Simulation summary

When monoclinic Cl1 P1 Pt1 S1 (space group Pc) is calculated with Meep, on r2SCAN with the gap of HSE06, the wire-grid extinction ratio at 248 nm is 39.7 dB and the wire-grid transmittance at 248 nm is 43 %.
When monoclinic gallium vanadate (space group P2/c) is calculated with Meep, on r2SCAN+U with the gap of HSE06, the wire-grid extinction ratio at 248 nm is 27.6 dB and the wire-grid transmittance at 248 nm is 45 %.
When orthorhombic Ba2 Ga1 La1 Se4 Te1 (space group Ima2) (gap: HSE06, wavelength: 248, period: 100, width: 30, height: 150) is calculated with Meep, on r2SCAN with the gap of HSE06, the wire-grid extinction ratio at 248 nm is 47.9 dB and the wire-grid transmittance at 248 nm is 39 %.
We ran Meep, on r2SCAN+rVV10 with the gap of HSE06 on Li2ZnSnTe4 (space group I-4) and found that its wire-grid extinction ratio at 248 nm is 44.3 dB and its wire-grid transmittance at 248 nm is 41 %.
We ran Meep, on r2SCAN on rhombohedral barium tantalum niobium oxide Ba2Ta6Nb9O32 (space group R-3) (gap: HSE06, wavelength: 248, period: 100, width: 30, height: 150) and found that its wire-grid extinction ratio at 248 nm is 38.8 dB and its wire-grid transmittance at 248 nm is 41 %.
We ran Meep, on r2SCAN with the gap of HSE06 on orthorhombic Ba3 Ga1 H2 Li1 P2 S1 (space group Pmm2) and found that its wire-grid extinction ratio at 248 nm is 40.7 dB and its wire-grid transmittance at 248 nm is 43 %.
We ran Meep, on r2SCAN with the gap of HSE06 on Cs4MgZn5Te8 (space group C2) and found that its wire-grid extinction ratio at 248 nm is 55.0 dB and its wire-grid transmittance at 248 nm is 41 %.
We ran Meep, on r2SCAN+rVV10 with the gap of G0W0@r2SCAN on cubic calcium lead telluride Ca3PbTe4 (space group Pm-3m) (gap: G0W0, wavelength: 248, period: 100, width: 30, height: 150) and found that its wire-grid extinction ratio at 248 nm is 44.7 dB and its wire-grid transmittance at 248 nm is 41 %.
We ran Meep, on r2SCAN with the gap of HSE06 on tetragonal lithium barium gallium phosphide LiBaGaP2 (space group I-4m2) and found that its wire-grid extinction ratio at 248 nm is 38.1 dB and its wire-grid transmittance at 248 nm is 43 %.
We ran Meep, on r2SCAN on Sc4PtAu3 (space group Im-3m) (gap: HSE06, wavelength: 248, period: 100, width: 30, height: 150) and found that its wire-grid extinction ratio at 248 nm is 38.2 dB and its wire-grid transmittance at 248 nm is 43 %.
We ran Meep, on r2SCAN with the gap of HSE06 on monoclinic Ga22 O5 Se23 (space group Cm) (gap: HSE06, wavelength: 248, period: 100, width: 30, height: 150) and found that its wire-grid extinction ratio at 248 nm is 44.9 dB and its wire-grid transmittance at 248 nm is 38 %.
We ran Meep, on r2SCAN with the gap of HSE06 on Ba3SbN (space group P63/mmc) and found that its wire-grid extinction ratio at 248 nm is 24.3 dB and its wire-grid transmittance at 248 nm is 44 %.
When hexagonal lanthanum nickel phosphide LaNiP (space group P6_3/mmc) is calculated with Meep, on r2SCAN, the wire-grid extinction ratio at 248 nm is 30.7 dB and the wire-grid transmittance at 248 nm is 45 %.
When orthorhombic bismuth aluminum sulfide BiAlS3 (space group Pnma) is calculated with Meep, on r2SCAN with the gap of HSE06, the wire-grid extinction ratio at 248 nm is 37.9 dB and the wire-grid transmittance at 248 nm is 43 %.
When orthorhombic As1 O2 Tl1 (space group Pbcm) is calculated with Meep, on r2SCAN with the gap of HSE06, the wire-grid extinction ratio at 248 nm is 32.2 dB and the wire-grid transmittance at 248 nm is 42 %.
We ran Meep, on r2SCAN with the gap of HSE06 on rhombohedral barium strontium telluride BaSrTe2 (space group R-3m) and found that its wire-grid extinction ratio at 248 nm is 33.5 dB and its wire-grid transmittance at 248 nm is 44 %.